Computed values

| Formula | Case | Method | Remark | Result |
|---|---|---|---|---|
| a-SiO2 slab with 4.1 surface OH per nm² | reaction O-H* + Mo(C6H6)2 → O-Mo(C6H6)(C6H6·H)* at a full inhibitor layer of (dimethylamino)trimethylsilane (bound by SiMe3(NMe2) + H* → SiC3H9* + C2H7N; 2.8 per nm²), less one molecule per cell,, 1.45 nm² supercell, gas pressure 10 Pa | transition-state theory on ωB97M-V//r2SCAN+rVV10 | not checked against measurements; a structure isn't fully relaxed; one patch of a glass that a learned potential made; the slab has a lower form; with estimated vibrations | log10 of the forward rate per site in s⁻¹, ignoring the reverse reaction (250 °C) -17.5 |
| bare noncrystalline Al2O3 | reaction Hf(MeCp)2Me(OMe) → Hf(MeCp)2(OMe)* + Me* (Hf(MeCp)2Me(OMe) = methoxo(methyl)bis(methylcyclopentadienyl)hafnium), 1.11 nm² supercell, gas pressure 10 Pa | transition-state theory on ωB97M-V//r2SCAN+rVV10 | r2SCAN+rVV10 missed its lab check on sticking probabilities; no saddle was found; one patch of a glass that a learned potential made; the adsorbed molecule has a nearly broken bond | log10 of the forward rate per site in s⁻¹, ignoring the reverse reaction (250 °C) 4.1 |
| bare Co(0001) | reaction [C2H3O2]* + MoO2Cl2 → Cl* + [C2H3O2]MoO2Cl* at a full inhibitor layer of acetic acid (bound by AcOH → C2H3O2* + ½ H2; 6.8 per nm²), 1.47 nm² cell, gas at 10 Pa | transition-state theory on rev-vdW-DF2//r2SCAN+rVV10 | not checked against measurements; no saddle was found; the adsorbed precursor is ionized, so this holds only at about one per cell; the products lie above the transition state; with estimated vibrations | log10 of the forward rate per site in s⁻¹, ignoring the reverse reaction (400 °C) 0.2 |
| bare noncrystalline HfO2 | reaction MoO2Cl2 → MoO2Cl* + Cl*, 1.19 nm² supercell, gas pressure 10 Pa | transition-state theory on rev-vdW-DF2//r2SCAN+rVV10 | this method missed its lab check on sticking probabilities; no saddle was found; one patch of a glass that a learned potential made; the path is probably at a poor site | log10 of the forward rate per site in s⁻¹, ignoring the reverse reaction (250 °C) 4.2 |
| clean tungsten (110) surface | reaction HfCl4 → HfCl3* + Cl* at a full inhibitor layer of methanethiol (bound by MeSH → CH3S* + ½ H2; 8.1 per nm²), 1.48 nm² supercell, gas pressure 10 Pa | transition-state theory on rev-vdW-DF2//r2SCAN+rVV10 | not checked against measurements; other bonds change too; the inhibitors move aside, over an unknown barrier; with estimated vibrations | log10 of the forward rate per site in s⁻¹, ignoring the reverse reaction (250 °C) 3.9 |
| bare Si0.5Ge0.5(100) in the p(2×2) buckled-dimer reconstruction | reaction BCl3 → BCl2* + Cl*, 1.22 nm² supercell, gas pressure 10 Pa | transition-state theory on optB88-vdW//r2SCAN+rVV10 | r2SCAN+rVV10 missed its lab check on sticking probabilities; no saddle was found; one random arrangement of the alloy | log10 of the forward rate per site in s⁻¹, ignoring the reverse reaction (250 °C) 4.3 |
| amorphous MoO3 surface bearing 4.1 OH groups per square nanometer, a model of the native oxide on Mo metal | reaction aniline → C6H7N(H)* (in which the surface's O-H bond parts, with what it took from the surface in brackets), 1.46 nm² supercell, gas pressure 10 Pa | transition-state theory on rev-vdW-DF2//r2SCAN+rVV10 | this method missed its lab check on sticking probabilities; an electron probably moves on adsorption; no saddle was found; one patch of a glass that a learned potential made; the adsorbed molecule is an ion | log10 of the forward rate per site in s⁻¹, ignoring the reverse reaction (250 °C) 4.4 |
| clean molybdenum (110) surface | reaction MoCl5 → MoCl4* + Cl* at a full inhibitor layer of pyridine (bound by pyridine → C5H4N* + ½ H2; 4.6 per nm²), 1.54 nm² supercell, gas pressure 10 Pa | transition-state theory on rev-vdW-DF2//r2SCAN+rVV10 | not checked against measurements; each molecule is taken to wait as the bound ion; the adsorbed precursor is ionized, so this holds only at about one per cell; with estimated vibrations | log10 of the forward rate per site in s⁻¹, ignoring the reverse reaction (400 °C) 4.1 |
| clean ruthenium (0001) surface | reaction [C2H5O]* + MoO2Cl2 → Cl* + [C2H5O]MoO2Cl* at a full inhibitor layer of ethanol (bound by EtOH → C2H5O* + ½ H2; 5.7 per nm²), less one molecule per cell,, 1.57 nm² supercell, gas pressure 10 Pa | transition-state theory on r2SCAN+rVV10 | not checked against measurements; the adsorbed precursor is ionized, so this holds only at about one per cell; with estimated vibrations | log10 of the forward rate per site in s⁻¹, ignoring the reverse reaction (400 °C) 4.2 |
| amorphous Si3N4, surface groups: 4.3 NH2/nm² + 4.3 NH/nm² | reaction Hhfac → C5HO2F6* + H* (Hhfac = hexafluoroacetylacetone (enol)), 1.16 nm² supercell, gas pressure 10 Pa | transition-state theory on ωB97M-V//r2SCAN+rVV10 | r2SCAN+rVV10 missed its lab check on sticking probabilities; its edge-sharing tetrahedra may be unusually reactive; no saddle was found; one patch of a glass that a learned potential made; the slab has a lower form | log10 of the forward rate per site in s⁻¹, ignoring the reverse reaction (250 °C) 4.2 |
| a-TiO2 slab with 4.1 surface OH per nm² | reaction pyridine → C5H5N(H)* (in which the surface's O-H bond parts, with what it took from the surface in brackets), 1.46 nm² supercell, gas pressure 10 Pa | transition-state theory on r2SCAN+rVV10 | this method missed its lab check on sticking probabilities; no saddle was found; one patch of a glass that a learned potential made | log10 of the forward rate per site in s⁻¹, ignoring the reverse reaction (250 °C) 4.4 |
| bare TiN(100) | reaction tBuCOOH → O2CtBu* + H* (by O-H scission, with the H going to the surface's N; tBuCOOH = pivalic acid), 1.16 nm² cell, gas at 10 Pa | transition-state theory on optB88-vdW//r2SCAN+rVV10 | r2SCAN+rVV10 missed its lab check on sticking probabilities; no saddle was found | log10 of the forward rate per site in s⁻¹, ignoring the reverse reaction (250 °C) 4.4 |
| clean copper (111) surface | reaction [C2H5O]* + MoCl5 → Cl* + [C2H5O]MoCl4* at a full inhibitor layer of ethanol (bound by EtOH → C2H5O* + ½ H2; 4.7 per nm²), 1.48 nm² supercell, gas pressure 10 Pa | transition-state theory on rev-vdW-DF2//r2SCAN+rVV10 | not checked against measurements; no saddle was found; the products lie above the transition state; with estimated vibrations | log10 of the forward rate per site in s⁻¹, ignoring the reverse reaction (400 °C) 4.1 |
| amorphous Ta2O5 with 4.7 OH per nm² | reaction BuPO3H2 → PC4H10O3* + H* (BuPO3H2 = butylphosphonic acid), 1.27 nm² cell, gas at 10 Pa | transition-state theory on r2SCAN+rVV10 | this method missed its lab check on sticking probabilities; a higher saddle may lie on the way; no saddle was found; one patch of a glass that a learned potential made; the slab has a lower form | log10 of the forward rate per site in s⁻¹, ignoring the reverse reaction (250 °C) 4.3 |
| amorphous-like RuO2 layer on Ru(0001) with 3.8 surface OH per nm² (modelling Ru's native oxide) | reaction [C2H3O2]* + MoCl5 → Cl* + [C2H3O2]MoCl4* at a full inhibitor layer of acetic acid (bound by AcOH + OH* → C2H3O2* + H2O; 3.8 per nm²), less one molecule per cell,, 1.57 nm² supercell, gas pressure 10 Pa | transition-state theory on optB88-vdW//r2SCAN+rVV10 | not checked against measurements; its electronic state is in doubt; one patch of a glass that a learned potential made; the reference layer relaxed to a lower form; with estimated vibrations | log10 of the forward rate per site in s⁻¹, ignoring the reverse reaction (400 °C) 4.1 |
| hydroxylated monoclinic ZrO2(-111), with 4.5 bridging OH per nm² | reaction butanal → C4H8O* (in which its C bonds to the surface's O), 1.33 nm² cell, gas at 10 Pa | transition-state theory on rev-vdW-DF2//r2SCAN+rVV10 | this method missed its lab check on sticking probabilities; a higher saddle may lie on the way; includes a rearrangement of the surface; no saddle was found | log10 of the forward rate per site in s⁻¹, ignoring the reverse reaction (250 °C) 4.4 |